We ran DFT-PBE on Si2CGe [R3m] (+1% biaxial strain in the (0001) plane, other dimensions held) and found that its mean nearest-neighbour distance is 2.055 angstrom, its min. C–1NN distance is 1.920 angstrom and its longest center-to-vertex distance in the C coordination polyhedron is 2.089 angstrom.
We ran MACE-MPA-0 (machine-learned potential) on WO$_3$ [P4/nmm] (-0.5% (100) biaxial strain) and found that its total energy per atom referenced to zero strain is 0.549 meV per atom and its average in-plane stress (tensile positive) is -1.231 GPa.
We ran DFT-PBEsol on Co$_4$WTi [F$\bar{4}$3m] and found that its magnetic moment is 0.23 μ_B/atom.
We ran HSEsol on TiSi$_2$C$_3$ [I$\bar{4}$m2] (+2% (001) biaxial strain) and found that its calculated band gap is 1.66 eV.
When Hf2TiN3 [P-3m1] is calculated with WC, the average volume per atom is 10.8 Å3/atom.
When AlIn$_2$N$_3$ [P3m1] is calculated with HSE06@PBE, the calculated band gap is 1.23 eV.
We ran PW91 on FePd [R-3m] and found that its average volume per atom is 13.9 Å3/atom.
When Zn$_2$Mg$_2$S$_3$Se [Amm2] (+1% (100) biaxial strain) is calculated with PW91, the m$_e$* is 0.19 mₑ.